Computed values

formula, space group, case, theory, avg. NN distance rNN [angstrom], z_max − z_min of the atomic positions [angstrom], unit-cell parameter a [angstrom], unit-cell edge length b [angstrom]
monoclinic Pt₂SnS₂Se₄, No. 12, "atomically thin sheet, layer count 1", HSE06+D3, 2.450, 2.915, 3.669, 18.97